Simulation summary

NbCl<sub>5</sub> adsorbate on a clean RuAl(110) substrate (coverage 1.00 per nm², intact) was studied in vdW-DF2 (remark: at best metastable, as a reacted form is lower in r2SCAN+rVV10), where its minimum Nb-Al distance between adsorbate Nb and surface Al equals 2.74 Å.